ZrTiTe4 (space group C2/m), sheet, 1 layer; r2SCAN+D3(BJ); mean distance to the nearest neighbour: 2.814 Å; height between the outermost atoms: 3.620 Å; lattice constant a: 3.892 Å; lattice constant b: 13.43 Å
(10-10)-oriented MnNbAs surface (space group P-62m), 11.1 Å slab; r²SCAN (remark: not the ground state; doubtful); work function: 4.06 eV
GaPdLa (space group P-6m2), mercury replacing gallium, site fraction 1/12; LDA (remark: doubtful: it includes the strain energy of another functional's geometry); substitution energy: 0.28 eV
(010)-oriented Au2Pd2Ca7 surface (space group Imm2), 7.6 Å slab; HSE06; work function: 2.98 eV
(110)-oriented Al5AuRu4 surface (space group P4/mmm), 6.4 Å slab; GGA-PBEsol; theoretical band gap: 0.00 eV
Ge3Si2 (space group I41/amd); HSE06; theoretical widest gap near the Fermi level: 0.955 eV; theoretical gap between filled and empty levels: 0.955 eV; vs observed: Si0.4Ge0.6 (alloy, amorphous): optical gap = 1.41 eV (film, hydrogenated alloy)
SnHf2Se6 (space group P-31m), isolated sheet, N = 2 layers; rVV10; cleavage energy: 0.38 J/m²
TaCa5N4F2 (space group Amm2), neutral calcium monovacancy (4-fold site), 36-site supercell; HSE06 (remark: doubtful: a missing or small moment may come from starting with too little spin, or none); density of states within about 0.4 eV of the Fermi level: 0.074 states/eV per atom
SnHfCd2O6 (space group R3), aluminum replacing tin, site fraction 1/4; GGA-PBEsol; substitution energy: -1.05 eV
(11-20)-oriented InTi4SbN2 surface (space group P-6m2), 4.7 Å slab; HSE06 (remark: doubtful: it includes the strain energy of another functional's geometry); surface energy: 1.53 J/m²
cadmium metaniobate (space group C2/m); MACE-MPA-0 (machine-learned potential); shear modulus (Hill average): 41.04 GPa; Young's modulus (Hill average): 108.2 GPa; highest zone-centre vibration of the computed cell: 819.7 cm⁻¹; Poisson's ratio (Hill average): 0.318; longitudinal speed of sound in a polycrystal: 5.436 km/s; transverse speed of sound in a polycrystal: 2.810 km/s
Sc2YLa3O6 (space group C2/m); mBEEF (remark: doubtful: it includes the strain energy of another functional's geometry); formation energy: -3.11 eV per atom